Calculated properties

Compound  Symmetry  System  Method  Remark  Result
clean RuAl(110) surface  -  N atom (bonded to 2 C, and to Al and Ru of the surface) of intact adsorbed pyridine, surface coverage 1.00 nm⁻²  r2SCAN on r2SCAN+rVV10 geometries  -  Bader effective charge of nitrogen in the ground state -1.29 e; net Bader charge of the core-ionized nitrogen atom, core-hole charge included -1.25 e; ΔN_Bader of the adsorbate (core-hole state minus ground state, overestimates charge transfer) 0.87
4H-SiC (P63mc) doped with aluminum to 3.0×10²¹ cm⁻³ (6.25% of the carbon sites)  -  ordered array of neutral impurities on hexagonal (h) sites, 4 nearest-neighbor Si, pure host's r2SCAN lattice, local symmetry 3m, spin-orbit coupling neglected  LAK on r2SCAN geometries  not checked against measurements; another form is close in energy, and other methods may prefer it  calculated mean energy of the lowest majority-spin impurity band in the gap (above the valence band edge) 0.45 eV; calculated bottom of the lowest majority-spin impurity band in the gap (above the valence band edge) -0.27 eV; calculated top of the lowest majority-spin impurity band in the gap (above the valence band edge) 1.13 eV; occupation of the lowest in-gap majority-spin impurity band 100 %; share on Al of the lowest majority-spin impurity band in the gap 20 %; share on Al's neighbors of the lowest majority-spin impurity band in the gap 35 %
non-crystalline InGaZnO₄  -  O atom (bonded to 1 Ga and 3 Zn; 3.24 Å from the defect) at interstitial H (charge -1; as a hydroxyl; nearest metals Ga at 2.2 Å, Ga at 2.5 Å, Ga at 2.7 Å, Zn at 2.8 Å and In at 3.0 Å)  r²SCAN  not checked against measurements; a learned potential made the glass; metals trap two of the electrons, and in HSE06 such forms are almost never as stable as charge +1; includes a lasting rearrangement of the glass; without the cell's charged background, about 0.2 eV higher per unit of positive charge; with the core hole its sign may differ  initial-state contribution to the O 1s binding energy shift from the average over O atoms in the defect-free film -0.56 eV; initial-state oxygen 1s core-electron binding energy minus that of the same atom without the defect -0.91 eV
amorphous In-Ga-Zn-O (In:Ga:Zn = 3:1:2)  -  O atom (bonded to 2 In and 2 Zn; to 3 In and 1 Zn without the defect; 2.64 Å from the defect) at an O vacancy holding one H (charge +1; as H on metal; the missing O was bonded to 3 In and 1 Zn; nearest metals Zn at 1.7 Å, In at 2.2 Å, In at 2.5 Å, In at 2.6 Å and In at 3.4 Å)  HSE06 on r2SCAN geometries  such values missed their lab check; a learned potential made the glass; includes a lasting rearrangement of the glass  ¹⁷O quadrupolar coupling constant C_Q 3.30 MHz
OsAl  Pm3̄m  Cl bound to the Os vacancy  r2SCAN+rVV10 on rescaled r2SCAN geometries  not checked against measurements  log10 of the vacancy concentration per host atom required to trap 50% of the Cl at 100 °C -63.5; log10 of the vacancy concentration per host atom required to trap 50% of the Cl at 400 °C -36.0; log10 of the vacancy concentration per host atom required to trap 50% of the Cl at 800 °C -23.2
perovskite CaTiO3  -  (001) film at -1% biaxial strain, space group P21/m  LDA  not checked against measurements  total-energy difference (strained minus stress-free cell) 11.7 meV per formula unit; ½(σ11 + σ22) in the film plane (positive when tensile) -3.8 GPa
an isolated pair of neutral Xe and Bi atoms  -  lowest electronic state found, the interaction energy over the bare nuclei's repulsion  scalar-relativistic r2SCAN  not checked against measurements; lacks spin-orbit coupling, which matters here  screening function at an interatomic distance of 3.25 Å 1.92e-05; screening function at an interatomic distance of 3.5 Å 8.86e-06; screening function at an interatomic distance of 3.75 Å 3.51e-06; screening function at an interatomic distance of 4 Å 8.78e-07
sinoite (disilicon dinitride oxide)  -  oxygen monovacancy (V(O)), charge +1, spin 1/2, about Cs symmetry, nucleus: N with 3 Si at 1.69 to 1.75 Å, 1.69 Å from the atom with the most spin, mean of 2 alike, the higher in isotropic coupling's size of 2 such  DD-PBE0 on HSE06 geometries  this charge is never the stable one  isotropic ¹⁴N hfcc 13.2 MHz; nitrogen-14 anisotropic hyperfine parameter (A∥ − a)/2 2.80 MHz; ¹⁴N nuclear quadrupole coupling constant -1.98 MHz; Voronoi atomic spin population ρ 0.053 electrons
the gas-phase ion-pair formation e⁻ + IrFCl → IrCl⁺ + F⁻ + e⁻  -  -  B2GP-PLYP-D3(BJ)//ωB97X-D3(BJ)  not checked against measurements  thermochemical threshold at 0 K 10.32 eV
Si (silicon)  -  zinc at an interstitial site (Znᵢ), charge +1, spin 1/2, about Td symmetry, nucleus: Si with 4 Si at 2.35 to 2.36 Å, 4.83 Å from the atom with the most spin, mean of 4 alike  r2SCAN on HSE06 geometries  probably depends on the cell's size  Voronoi atomic spin population ρ 0.046 electrons
CoSi  P213  Pt on Si's site  r²SCAN  it's magnetic in only some functionals  ΔV_rel, 216-site supercell 9.1 Å³; nearest defect atom–Co distance 2.51 angstrom; QTAIM charge of the Pt defect atom -0.94 e
GaAs (gallium arsenide)  -  phosphorus replacing gallium (P(Ga)), q = +1, spin S = 1/2  HSE06  from a small supercell, whose images affect the defect strongly  on-site force constant of P along the softest direction 8.4 eV/Å²; on-site IFC of P (intermediate axis) 8.4 eV/Å²; on-site force constant of P along the stiffest direction 9.9 eV/Å²